compound  symmetry  case  theory  remark  result
nonpolar layered hexagonal GaN in which the layers are held flat and scandium substitutes for 33.3% of the cations by filling neighboring basal layers in sequence  -  stress-free, Ga32Sc16N48 cell  HSE06 on r2SCAN+rVV10 geometries  this method missed its lab check  calculated VBM–CBM gap (counting any defect levels) 2.78 eV
an N dangling bond (backed by two Al and one Ga) near the interface of Si3N4 on the polar faces of Al0.25Ga0.75N  -  0.8 Å into the Al0.25Ga0.75N from interface 2, the N face, (000-1), of Al0.25Ga0.75N against Si3N4, total charge 0, reaction: N-H + H′2 → N-H′ + HH′  r2SCAN+rVV10 + transition-state theory with a kT/h prefactor  one path at one site in one model; an end point may not be fully relaxed; more than one step, with one saddle converged; not checked against measurements  log10 kf (kf in s⁻¹, ZPE-corrected) at 125 °C 4.2; log10 kf (kf in s⁻¹, ZPE-corrected) at 400 °C 8.0
molybdenum (Mo)  Im-3m  Ge solute substituting for Mo at the screw dislocation with Burgers vector 1/2⟨111⟩, Burgers vector 1/2⟨111⟩, line along ⟨111⟩, one defect per 8.1 Å of line  GGA-PBEsol  -  nearest-neighbor distance of Ge at the dislocation core 2.62 Å; Löwdin Q(Ge), core site -0.50 e; distance from the dislocation core center to the most stable site 1.6 Å; Voronoi excess volume of its most favourable core site before segregation 3.3 %
amorphous 10:1:1 indium-gallium-zinc oxide  -  H atom (of a hydroxyl; nearest O at 0.992 and 1.85 Å; its O has Zn at 1.97 Å (which has 4 O), In at 2.28 Å (6 O), In at 2.45 Å (6 O)) at interstitial H (charge -1; as a hydroxyl; nearest metals In at 2.6 Å, Zn at 2.6 Å, In at 2.7 Å, In at 2.8 Å and Zn at 2.9 Å)  r²SCAN  such values missed their lab check, which had only other elements; a learned potential made the glass; it may ionize in a larger cell; metals trap two of the electrons, and in HSE06 such forms are almost never as stable as charge +1  ²H C_Q 0.216 MHz; quadrupolar asymmetry 0.03
W (110), bare  -  bis(ethylbenzene)molybdenum adsorbed on a full inhibitor layer of (dimethylamino)trimethylsilane (bound by SiMe3(NMe2) → SiC5H14N* + ½ H2; 2.0 per nm²), 1.48 nm² cell  rev-vdW-DF2//r2SCAN+rVV10  not checked against measurements; a structure isn't fully relaxed  molecular ΔE_ads (negative for binding) -0.68 eV
NH3_ads + O_ads → NH2_ads + OH_ads on the Si termination of hexagonal MoSi2(10-11)  -  -  rev-vdW-DF2  this method missed its lab check; a lower minimum lies just before the saddle  activation energy Ea (reference: reactants adsorbed separately) 0.00 eV
tantalum hemicarbide (Ta2C)  P-3m1  Co in solid solution, rich limits set by the pure elements or spontaneous vacancies, ignoring other compounds  optB86b-vdW on r2SCAN geometries  not checked against measurements  Q_int (equilibrium, Ta-rich, from the most stable site) 3.67 eV; Q_int (equilibrium, C-rich, from the most stable site) 4.66 eV
4H-silicon carbide  P6_3mc  oxygen interstitial, 4H polytype, charge -1, spin 1/2, about Cs symmetry, nucleus: Si with 4 C at 1.87 to 1.89 Å, 2.73 Å from the atom with the most spin, mean of 2 alike  r2SCAN on HSE06 geometries  this charge is never the stable one; probably depends on the cell's size; rough, as it's sensitive to the k-mesh; the isotropic part lacks core polarization  A_iso(²⁹Si) -17.0 MHz; b(²⁹Si) (A∥ = a + 2b) -1.62 MHz
β-silicon nitride  -  silicon vacancy paired with substitutional phosphorus on the silicon site, charge -3, Cs symmetry, atom: the defect's P, with 4 N as neighbours  r²SCAN  further local modes may be missing  on-site force constant along the stiffest axis (all other atoms fixed) 77.9 eV/Å²; middle eigenvalue of the on-site force-constant matrix with all other atoms held fixed 34.6 eV/Å²; on-site force constant along the softest direction (all other atoms fixed) 26.0 eV/Å²
the gas-phase oxidative addition Rh(C2H4)Cp + H2 → RhH2(C2H4)Cp  -  -  PW6B95-D3(BJ)//ωB97X-D3(BJ)  the same calculation in ωB97M-V missed its lab check on activation energies  enthalpy of the singlet transition state for step 2 of 2 relative to the separated reactants at 298 K -58.4 kJ mol⁻¹
amorphous 5:1:6 indium-gallium-zinc oxide  -  O atom (bonded to 2 In and 2 Zn; to 2 In and 1 Zn without the defect; 3.82 Å from the defect) at an O vacancy holding one H (charge -1; as H on metal; the missing O was bonded to 2 In and 2 Zn; nearest metals In at 1.6 Å, In at 1.9 Å, In at 2.5 Å, Zn at 2.5 Å and Zn at 2.8 Å)  LAK on r2SCAN geometries  such values missed their lab check; a learned potential made the glass; it may ionize in a larger cell; metals trap two of the electrons, and in HSE06 such forms are almost never as stable as charge +1; includes a lasting rearrangement of the glass  nuclear quadrupole coupling constant C_Q of ¹⁷O 2.03 MHz
HCO* on Si-terminated TaSi2(10-12)  -  -  rev-vdW-DF2  -  d(C_ads–Si_surf), shortest 1.92 Å; d(C_ads–Ta_surf), shortest 2.30 Å; d(O_ads–Si_surf), shortest 1.78 Å; d(O_ads–Ta_surf), shortest 2.25 Å; internal C-H bond length of the adsorbate 1.10 Å; internal C-O bond length of the adsorbate 1.52 Å